Computed values

| Compound | Symmetry | Case | Theory | Remark | DOS within ~0.2 eV of EF [states/eV per atom] |
|---|---|---|---|---|---|
| LiPd2Sn | Fm-3m, cubic | (110) surface, 9.0 Å film | DFT-r2SCAN | doubtful | 0.316 |